Compound & Case & Functional & Remark & Minimum Cl–Cu separation [Å] & q_Bader(Cl solute) [e] & Expansion normal to the boundary relative to the clean boundary [Å] \\
\hline
Σ27 (115)[1-10] symmetric tilt GB in fcc Cu containing Cl & substituting for Cu, 1.0 solute atoms per nm² & DFT-r2SCAN & may depend on the cell's size; the solute changed the boundary's structure & 2.37 & -0.59 & 0.34 \\